At the DFT-PBE level, orthorhombic Co$_4$Pt$_2$TiNiAl$_8$ (space group Imm2, #44) shows a mass per unit volume of 7.495 g/cc, a nearest-neighbor distance averaged over all atoms of 2.496 angstrom, a lattice constant a of 6.561 angstrom, a lattice parameter b of 7.975 angstrom, a c-axis length of 8.031 angstrom and a mean nearest-neighbour (NN) distance of nickel for a coordination number of 14 of 2.744 angstrom.
According to DFT-HSE06, the (001) surface plane of scheelite-type ZrGeO$_4$ (10.5 Å thick) has an electron affinity of 3.04 eV.
At the DFT-PBE level, the (11$\bar{2}$0) surface plane of hexagonal Ag$_3$Ge (space group P$\bar{6}$m2, #187) (4.3 Å thick) shows a calculated bandgap of 0.00 eV.
At the PW91 level, the (10$\bar{1}$1) surface plane of rhombohedral In (space group R$\bar{3}$m, #166) (14.4 Å thick) (remark: doubtful) shows a D(E) averaged from about 0.2 eV below to about 0.2 eV above E$_F$ of 0.571 states/eV per atom.
At the DFT-r2SCAN level, the (001) surface plane of FeSi-type RhGe (4.8 Å thick) (remark: doubtful: it includes the strain energy of another functional's geometry) shows a surface formation energy of 1.12 J m⁻².
At the PET-OMat-S (machine-learned potential) level, orthorhombic In$_2$GaN$_2$As (space group Imm2, #44) shows a ΔE$_f$ of 0.01 eV/atom.
According to DFT-PBE, the (11$\bar{2}$0) surface plane of trigonal ordered AlAs$_{0.5}$P$_{0.5}$ (space group P3m1, #156) (9.8 Å thick) has a VBM depth below vacuum of 5.68 eV.
According to DFT-PBE, neutral P$_{\mathrm{Sn}}$ in rock-salt SnP (32 atoms/cell) has a D(E) averaged from about 0.4 eV below to about 0.4 eV above E$_F$ of 0.343 states/eV per atom.
According to DFT-r2SCAN, neutral H$_{\mathrm{i}}$ in trigonal MgPb$_2$SSe$_2$ (space group P$\bar{3}$m1, #164) (24 atoms/cell) has a calculated largest energy gap near the Fermi level of 0.666 eV and a calculated E$_{LUMO}$ − E$_{HOMO}$ of 0.000 eV.
At the DFT-PBEsol level, neutral V$_{\mathrm{P}}$ in cristobalite-like BPO$_4$ (30 atoms/cell) shows an average outward displacement of the defect's nearest neighbors of -0.103 angstrom and a largest displacement of a host atom of 0.311 angstrom.
According to DFT-PBEsol, the (100) surface plane of orthorhombic Nb$_2$V$_2$CN$_3$ (space group Imm2, #44) (4.3 Å thick) has a D(E) averaged from about 0.2 eV below to about 0.2 eV above E$_F$ of 0.948 states/eV per atom.
At the PBE0 level, tetragonal LuNaSSe (space group I4$_1$md, #109) shows a calculated largest energy gap near the Fermi level of 3.518 eV and a calculated E$_{LUMO}$ − E$_{HOMO}$ of 3.518 eV.
At the DFT-PBE level, tetragonal NbCo$_2$Al (space group P4/mmm, #123) shows a Θ$_D$ (elastic) of 490.3 K.
According to DFT-PBE, the (100) surface plane of orthorhombic TaNbO$_5$ (space group Pmn2$_1$, #31) (5.8 Å thick) has an electron affinity of 3.81 eV.
According to DFT-PBE, Zn substituting for Ag (site 4 of 5) in Li3Ag5 (space group P3m1) (5% Zn) has a D(E) averaged from about 0.4 eV below to about 0.4 eV above E$_F$ of 0.307 states/eV per atom.
At the WC level, monoclinic Pb$_2$Sn$_4$Se$_3$Te$_3$ (space group P2/m, #10) shows a calculated E$_{LUMO}$ − E$_{HOMO}$ of 0.000 eV.
At the PET-OMat-S+D3(BJ) (machine-learned potential) level, monoclinic In$_2$AlGa$_3$N$_6$ (space group Cm, #8) shows a G$_H$ of 84.99 GPa, a Young's modulus E in the Hill approximation of 216.4 GPa, a frequency of the highest optical mode at Γ in the computed cell of 682.8 cm^-1, an energy relative to the composition-weighted average of InGa$_2$N$_3$ and InAl$_2$N$_3$ in their Cm forms of 0.065 meV per atom, a VRH Poisson's ratio of 0.273 and a theoretical Vickers hardness (H$_v$, empirical model) of 12.83 GPa.
According to r²SCAN+D3(BJ), Si substituting for Ga in GaAl2N3 (space group P63mc) (25% Si) (remark: doubtful) has a total spin magnetic moment of the cell of 0.333 Bohr magnetons and a largest local magnetic moment (spin contribution) of 0.097 Bohr magnetons.
At the HSE06@PBE level, N$_{\mathrm{O}}$ (4-fold site) in monoclinic LiBO$_2$ (1 of 16 replaced) shows a calculated E$_{LUMO}$ − E$_{HOMO}$ of 3.410 eV, a total spin magnetic moment of the cell of 1 Bohr magnetons and a largest local magnetic moment (spin contribution) of 0.301 Bohr magnetons.
According to HSE06@PBE, the (010) surface plane of monoclinic SrSO$_3$ (space group P2$_1$/m, #11) (15.7 Å thick) has a VBM depth below vacuum of 6.84 eV.
At the DFT-r2SCAN level, monoclinic Nb$_3$Co$_8$ (space group C2/m, #12) shows a D(E) averaged from about 0.4 eV below to about 0.4 eV above E$_F$ of 0.883 states/eV per atom, a degree of spin polarisation around E$_F$ of -51.79 % and a largest local magnetic moment (spin contribution) of 1.471 Bohr magnetons.
At the WC level, the (100) surface plane of orthorhombic KAuS (space group Cmcm, #63) (15.7 Å thick) shows a surface formation energy of 0.28 J m⁻².
At the DFT-PBEsol level, the (010) surface plane of orthorhombic ordered Hf$_{0.25}$Zr$_{0.75}$O$_2$ (space group Immm, #71) (6.9 Å thick) shows an electron affinity of 3.65 eV.
According to PBE+rVV10L, orthorhombic Zr$_3$Co$_2$Ni$_2$Si$_5$ (space group Pmm2, #25) (remark: doubtful: the average over energy may be far from the value at the Fermi level itself, and can even change the other way) has a D(E) averaged from about 0.4 eV below to about 0.4 eV above E$_F$ of 0.391 states/eV per atom.